DFT results

C49 HfGe₂
functional: r2SCAN
formation energy per atom: -0.48 eV/atom

Ru2VSi in Fm-3m
functional: PBE
largest site-resolved magnetic moment: 0.82 Bohr magnetons
saturation magnetization: 0.00 T
magnitude of the spin polarisation P at the Fermi energy: 0.0 %
ferromagnetic stabilization energy relative to the lowest competing magnetic order: -10 meV per magnetic atom

CsPt₅GaP₂(001) in P4/mmm, another cut
functional: r2SCAN+rVV10
surface energy: 0.85 J m-2

K₃BiS₃ in P2₁3
functional: r2SCAN+rVV10
formation energy per atom: -1.15 eV/atom